compound; space group; system; theory; result
Ga4Al3PAs6; R3m, no. 160; -; HSE06 hybrid DFT; "lattice constant a 3.993 Å; lattice constant c 68.45 Å; density 4.428 g/cm³; mean distance to the nearest neighbour 2.436 Å"
Ti3TaNb2GeSi2; Cm, no. 8; -; HSE06 hybrid DFT; density of states within about 0.4 eV of the Fermi level 0.557 states/eV per atom
Ge3Si2C; P3m1, no. 156; +3% [11-20]/[0001] shear strain; HSE06 hybrid DFT; calculated band gap 0.00 eV
HfSnS4; P-4m2, no. 115; -; r2SCAN meta-GGA; volume 23.3 Å³/atom